When Si–O bond cleavage in Si(OSiH3)(OH)F-OSiH3 (SiO2 cluster model) by HF2⁻ and NH4⁺ in aqueous solution (3 additional explicit water molecules, 1 M preassociated etchant, associative pathway) is calculated with r2SCAN-D4/SMD//B3LYP-D4 (remark: this method missed its lab check; in ωB97M-V/SMD it lies below a neighboring minimum, so is no barrier from that side; the vibrations don't confirm a saddle), the ΔG‡(TS2, H transfer) measured from the separated reactants at 25 °C is 23.9 kJ/mol.
We ran ωB97M-V//ωB97X-D3(BJ) on the MoF5···H2O2 precursor complex on the gas-phase protolysis pathway to Mo(OOH)F4 + HF (spin multiplicity 2) (remark: not checked against measurements) and found that its enthalpy change from the free reactants at 298 K is -80.6 kJ/mol.
We ran DD-r2SCAN on v_{Si} in zircon (ZrSiO4) (total magnetization (μB): 1 for q = -1, 0 for q = -2, metastable minimum for q = -1) (remark: one charge is never the lowest (negative U)) and found that its configuration coordinate displacement ΔQ for the -1/-2 transition is 4.11 amu^½ Å and its maximum ionic displacement between the -1 and -2 charge states is 0.36 Å.
When an O atom (neighbours Zn at 1.94 Å (which has 4 O), Zn at 1.98 Å (4 O), Zn at 2.01 Å (4 O), Zn at 2.17 Å (5 O); 2.06 Å from the defect) at an O vacancy (charge +2; the missing O was bonded to 4 Zn; nearest metals Zn at 1.9 Å, Zn at 2.0 Å, Zn at 2.2 Å, Zn at 2.5 Å and Zn at 3.4 Å) in amorphous indium gallium zinc oxide with an atomic ratio of In:Ga:Zn = 1:1:4 (broadening = 1 eV, energy calibrated to expt. ZnO peak) is calculated with r2SCAN with half a core hole (remark: not checked against measurements; a learned potential made the glass; includes a lasting rearrangement of the glass), the maximum cross-section σ_max of the 1st of 2 O K-edge absorption peaks is 1.27 Mb and the O K-edge XAS peak cross-section (peak 2 of 2) is 0.73 Mb.
We ran rev-vdW-DF2 on SiH3Cl adsorbed on Si-terminated NbSi2(10-12) precovered with 3.9 N(CH3)2 per nm² (1.53 nm² cell) (remark: this method missed its lab check on clean surfaces; an adsorbed state may be short-lived) and found that its adsorption energy (negative values indicate binding) is -0.32 eV.
When the Cr(001)/P4mm-PbZr0.5Ti0.5O3(001)/Cr(001) junction in short circuit (17 cation planes thick, ending in PbO, ordered alloy, bcc Cr strained to fit the film, abrupt single-domain model) is calculated with HSE06 band edges on the r2SCAN+rVV10 line-up (remark: this method missed its lab check; sensitive to spin; a band edge is near the Fermi level in r2SCAN+rVV10, so carriers may spill into the film; electrons in the film probably pin an interface's barrier), the n-type Schottky barrier with polarisation pointing away from the interface is 0.39 eV, the EC − EF at the interface that the polarisation points towards is 0.59 eV, the hole barrier Φh at the interface with negative bound polarization charge is 3.15 eV and the Schottky barrier for holes ΦBp (P toward the contact) is 2.94 eV.
We ran RPBE//r2SCAN+rVV10 on the ligand transfer F* + Hacac → acac* + HF, which hands acac to a top Sc atom (originally bonded to 5 F) on ScF3(100) at its fivefold site (simulation cell with a 1.62 nm² cross-section parallel to the surface) (remark: r2SCAN+rVV10 missed its lab check on barriers; a higher saddle may lie on the way; a lower path may exist; a more strongly bound state lies off this path) and found that its overall barrier including desorption (largest rise from any state to a later one) is 1.40 eV.
When Pca2₁ HfO2 with 12.5% Ti on the cation sites ((001) film, 0% biaxial strain, one Hf28Ti4O64 SQS, lowest-barrier unconstrained switching path found, 32 f.u.) is calculated with GGA-PBEsol (remark: not checked against measurements; the path passes a structure below both polar states), the energy barrier for polarization reversal is 28.5 meV per formula unit.
When the nearest metal to an H on metal at interstitial H (charge -1) in amorphous In-Ga-Zn oxide (In:Ga:Zn = 3:1:2) is calculated with LAK ΔSCF on r2SCAN geometries (remark: not checked against measurements; a learned potential made the glass; some sites include a lasting rearrangement of the glass; most sites probably have a lower form), the intersite spread in the chemical shift of the In 3d photoelectron binding energy (1σ, restricted to the 10 sites where that atom is In) is 0.20 eV.
We ran detailed balance with unit sticking on r2SCAN+rVV10//rev-vdW-DF2 on CH3NC(CH3)NCH2 on a NiSi(010) surface terminated by both Ni and Si atoms (indexed with b < a < c) (remark: the same calculation in rev-vdW-DF2 missed its lab check on binding energies) and found that its log10 of the rate constant for desorption in s⁻¹ at 200 °C is -25.7, its log10 of the rate constant for desorption in s⁻¹ at 300 °C is -17.7 and its log10 of the rate constant for desorption in s⁻¹ at 400 °C is -12.2.
We ran r2SCAN+rVV10 on the band of the bend of SiH bonded to two Ge and Si (the lower in wavenumber of 2 such; one mode per cell) at the reacting site before the step Cl* + H* → HCl(g) (at neighbouring atoms of two dimers in one row (Si-Cl and Si-H)) on otherwise clean Si0.25Ge0.75(001)-2×1 (cell covering 2.5 square nanometres) and found that its harmonic wavenumber is 572 cm⁻¹ and its harmonic wavenumber with deuterium substituted for hydrogen is 424 cm⁻¹.
We ran LAK on r2SCAN geometries on an O atom (bonded to 3 In and 1 Zn; 2.95 Å from the defect) at an O vacancy (charge +2; the missing O was bonded to 1 In and 2 Ga; nearest metals Ga at 1.7 Å, In at 2.4 Å, Ga at 2.9 Å, Ga at 3.0 Å and In at 3.4 Å) in amorphous indium gallium zinc oxide with an atomic ratio of In:Ga:Zn = 3:2:1 (remark: such values missed their lab check; a learned potential made the glass; includes a lasting rearrangement of the glass) and found that its ¹⁷O quadrupolar coupling constant C_Q is -1.77 MHz.
We ran r2SCAN+rVV10 on a freestanding Hf0.5Zr0.5O2 membrane with (001) faces and 6 cation layers, derived from the monoclinic P21/c polymorph (Hf and Zr in alternate planes, 2×1 cell, bare, doped with 2 N for O and 1 O vacancy per 53 Å² cell, dopants in the second cation layer at the face with the lower vacuum level before doping) (remark: not checked against measurements; the k-mesh can miss a band edge) and found that its vacuum level minus VBM at the face whose vacuum level was higher before doping is 7.47 eV, its vacuum level minus VBM at the face whose vacuum level was lower before doping is 7.14 eV, its electron affinity on the side that had the higher vacuum level in the undoped film is 3.90 eV, its χ, face with the lower vacuum level pre-doping is 3.57 eV and its computed energy gap (counting any surface states) is 3.57 eV.
When SiH2CH3* on Si-terminated tetragonal MoSi2(112) with Cl* preadsorbed at 8.1 nm⁻² (1.24 nm² of surface per periodic cell) is calculated with rev-vdW-DF2 (remark: the surface itself rearranges; the layer rearranges into a higher form than its reference, and a lower one may exist; an adsorbed state may be short-lived; the layer has a lower arrangement that the search missed; may include a further rebuilding of the surface), the net adsorbate charge (Bader partitioning of the electron density) is 0.21 e, the ΔΦ (after minus before adsorption) is -0.33 eV and the highest harmonic vibrational frequency of the adsorbate is 3056 cm⁻¹.
When the complex of RhH3 with BH2Cl formed when RhH2Cl and BH3 exchange ligands in the gas phase (spin singlet) is calculated with ωB97X-D3(BJ), the B–Cl distance (bond formed in the reaction) is 1.83 Å and the Mayer bond order of the new B–Cl bond made by the reaction is 1.01.
When one impact of a neutral 5 eV F atom on a-SiO2 with 1.4 free OH/nm² (incidence: normal, impact parameters: 0.34 Å (O, 0.6 Å deep) and 1.46 Å (Si, 1.2 Å deep), slab temperature: 0 K, depth origin: topmost host atom, positive downward) is calculated with r2SCAN molecular dynamics (remark: the total energy wasn't well conserved; one trajectory, not a mean; a learned potential made the glass), the total kinetic energy of the slab atoms after 87.7 fs is 3.20 eV, the total kinetic energy of the slab atoms after 120.3 fs is 2.86 eV, the total kinetic energy of the slab atoms after 160.6 fs is 3.18 eV and the total kinetic energy of the slab atoms after 199.6 fs is 2.96 eV.
We ran r2SCAN+rVV10 on the reaction Si-O + NH3 → Si-NH2 + H-O of one molecule with one Si-O bond in amorphous-phase Zn2SiO4 (at one 1.63 Å bond picked for a low transition state, with the attacked Si bonded to 4 O, and the leaving O to 1 Si and 2 Zn at angles of 112° and 141° to the bond, before the molecule comes) (remark: a learned potential made the glass) and found that its Bader effective charge of the Si being attacked is 3.22 e and its partial charge (Bader) on the leaving O is -1.49 e.
We ran PBE0-D3(BJ) on r2SCAN+rVV10 geometries on one Ne atom in amorphous-phase Ga2O3 (at one cell's bottleneck, in a ring of 5 Ga and 5 O atoms, centred 1.52 Å from the nearest atom of the undisturbed glass, closest contact Ne to O 2.22 Å) (remark: not checked against measurements; a learned potential made the glass; bonds of the glass change) and found that its permeation barrier (highest point on the lowest-barrier path through the glass, relative to the free gas) is 2.42 eV and its diffusion barrier (highest point on the lowest-barrier path through the glass, relative to the lowest-energy site) is 2.39 eV.
We ran GGA-PBEsol on the [0-11]-oriented step edge, as found on vicinal surfaces inclined toward (100), on the (211) face of W (space group Im-3m, No. 229) (non-reconstructed (411) vicinal slab, 1 ML step height, 4.6 Å terrace width) (remark: the same calculation in r2SCAN+rVV10 missed its lab check; depends on the convention for the terraces' area, here their perpendicular projection) and found that its energy to form one repeat length of step edge is 592 meV and its step energy per unit length is 132.7 meV/Å.
We ran TASK on r2SCAN+rVV10 geometries on a shorted capacitor of wurtzite AlN (0001) between Ru(0001) electrodes (8 cation planes thick, hcp Ru strained to fit the film, abrupt single-domain model, with 1/3 N added for each outermost cation at its top interface, polarized toward the top interface) (remark: not checked against measurements) and found that its internal electric field along the film normal (positive along the polarization) is -1.0 MV/cm.
When Nb_{Zr} in baddeleyite (ZrO2) (N↑ − N↓ equivalent to 1 μB at q = 0 and 2 μB at q = -1) is calculated with HSE (remark: such energies were too low in their lab check), the E_abs for electron photoemission to the conduction band from q = -1 (vertical) is 1.71 eV.
We ran PBEsol on HSE06 geometries on the Nb_{Hf}-v_{O} complex in baddeleyite-type HfO2 (charge -1, spin 1, on the O site with 4 Hf at a mean 2.20 Å, about C1 symmetry, nucleus: O with 3 Hf at 2.14 to 2.17 Å and 1 Nb at 2.24 Å, 2.24 Å from the atom with the most spin) (remark: the sign means little, as η is near 1) and found that its ¹⁷O NQCC is 0.65 MHz.
When an O atom (bonded to 3 In; 3.77 Å from the defect) at interstitial H (charge -1; as a hydroxyl; nearest metals In at 2.4 Å, In at 2.7 Å, In at 2.8 Å, Ga at 2.9 Å and In at 3.4 Å) in amorphous indium gallium zinc oxide with an atomic ratio of In:Ga:Zn = 10:1:1 is calculated with r²SCAN (remark: not checked against measurements; a learned potential made the glass; the structure isn't a minimum in HSE06; it may ionize in a larger cell; metals trap two of the electrons, and in HSE06 such forms are almost never as stable as charge +1; includes a lasting rearrangement of the glass; without the cell's charged background, about 0.2 eV higher per unit of positive charge; with the core hole its sign may differ), the initial-state contribution to the O 1s binding energy shift from the average over O atoms in the defect-free film is -0.42 eV and the initial-state O 1s core-level binding energy shift relative to the same atom in the defect-free structure is -0.10 eV.
We ran r²SCAN on an O atom (bonded to 2 Ga and 1 Zn; 3.91 Å from the defect) at an O vacancy (charge +2; the missing O was bonded to 2 Ga and 1 Zn; nearest metals Ga at 1.9 Å, Ga at 2.0 Å, Zn at 2.0 Å, Zn at 3.2 Å and Ga at 3.3 Å) in non-crystalline Ga-Zn oxide of metal composition Ga:Zn = 2:1 (remark: not checked against measurements; a learned potential made the glass; includes a lasting rearrangement of the glass; without the cell's charged background, about 0.2 eV higher per unit of positive charge; with the core hole its sign may differ) and found that its initial-state contribution to the O 1s binding energy shift from the average over O atoms in the defect-free film is -0.48 eV and its initial-state O 1s core-level binding energy shift relative to the same atom in the defect-free structure is 0.03 eV.